Calculated properties

| Compound | Symmetry | System | Theory | Result |
|---|---|---|---|---|
| Cu4Mg7GaAl4Se16 | P-4 | - | r2SCAN | crystal density 4.03 g/cm3; E_hull (compound itself excluded from the hull) 57 meV per atom; cohesive energy of the solid 3.67 eV atom⁻¹ |
| CdNi16Ge15 | Pm | Cd in dilute solid solution | r2SCAN | solution energy E_sol of the solute 0.61 eV; dopant solution enthalpy ΔH_sol at the solid solubility limit 0.61 eV; change in supercell volume induced by a single dopant atom 4.9 Å^3; binding energy E_bind between a dopant atom and a vacancy 0.44 eV |
| CuNiS4 | P21/c | - | r2SCAN | max. atomic moment 1.21 Bohr magnetons; magnetization 0.00 T; magnitude of the spin polarisation P at the Fermi energy 0.00 %; ferromagnetic stabilization energy relative to the lowest competing magnetic order -28 meV per magnetic atom |
| TiNi6Pt4ZnAl8 | P4mm | - | r2SCAN | average volume per atom 12.9 Å^3/atom |